Computed values

SnCd4Se5 in I4/mmm, (100) face, slab thickness = 8.0 Å
functional: PBEsol
electron affinity: 4.24 eV

ZrHfS3Se in C2/m, 2D form, 5 ML
functional: LDA
electron affinity: 5.65 eV

perovskite ZnGeO3 in Pnma, (001) face, slab thickness = 10.0 Å
functional: r²SCAN+rVV10
electron affinity: 5.31 eV

BeCsF3 in P212121, (100) face, slab thickness = 9.6 Å
functional: r2SCAN
electron affinity: 0.35 eV

Ga4GeSb2Te in I-42m, (100) face, slab thickness = 15.1 Å
functional: N12
electron affinity: 3.61 eV

PtCs2F6 in Fm-3m, (110) face, slab thickness = 6.3 Å
functional: PBEsol
electron affinity: 3.71 eV

ordered GaSe0.75S0.25 in C2/m, 2D form, 3 ML
functional: HSE06+D3(BJ)
remark: doubtful
electron affinity: 3.56 eV

vacancy-ordered double perovskite HfCs2Br6, (111) face, slab thickness = 18.7 Å
functional: PBEsol
electron affinity: 2.98 eV